Crystal  Space group  System  Method  Remark  Result
Pt  Fm-3m  -  RPBE  -  electronic density of states near the Fermi level (within about 0.4 eV) 1.583 states/eV per atom
FeSi-type ruthenium monosilicide(001) slab  P2<sub>1</sub>3  slab thickness = 9.4 Å  GGA-PBEsol  -  surface energy per unit area 2.4 J/m^2
Pb<sub>3</sub>Cd<sub>3</sub>SeS<sub>2</sub>Te<sub>3</sub>  Cm  -  RPBE  doubtful  m<sub>e</sub>* 0.19 m0
ZrTiCoSi<sub>2</sub>  I-4m2  neutral cobalt-on-silicon antisite defect, periodic cell with 25 atoms  GGA-PBEsol  -  avg. 1NN radial relaxation around the defect (+ outward, − inward) -0.065 angstrom; maximum atomic displacement in the host lattice 0.309 angstrom